Ca5Al2Sb6 [Pbam], (010) surface; r²SCAN; surface energy 0.67 J/m²
Ti3V2Si3 [P63/mcm], (10-12) surface; r²SCAN; surface energy 2.39 J/m²
AgCu₇ [P4/mmm, #123], (110) face; r²SCAN; surface energy 1.49 J/m²
Ag2CuPS4 [I-4], (001) surface; r²SCAN (remark: may be polar); surface energy 1.01 J/m²
indium monosulfide [R3m, #160], (11-20) face; r2SCAN+rVV10; surface energy 0.87 J/m²
Bi₂NiTi₄ [I4/mcm, #140], (110) face; r²SCAN; surface energy 0.74 J/m²
YbB12 [Fm-3m], (331) surface; r2SCAN+rVV10; surface energy 2.95 J/m²
Zr₉O₂N₄ [P-3c1, #165], (11-23) face; GGA-PBEsol; surface energy 2.01 J/m²